Crystal  System  Functional  Remark  ¹⁹⁹Hg isotropic hyperfine coupling constant A_iso [MHz]  Anisotropic ¹⁹⁹Hg hyperfine constant b (A∥ = a + 2b) [MHz]
4H-SiC  Hg_Si defect, 4H polytype, charge -1, spin 1/2, on the hexagonal site of Si, about C1 symmetry, nucleus: Hg with 4 C at 2.15 to 2.22 Å, part of the defect, 2.22 Å from the atom with the most spin  DD-PBE0 on HSE06 geometries  the isotropic part lacks core polarization  -705  173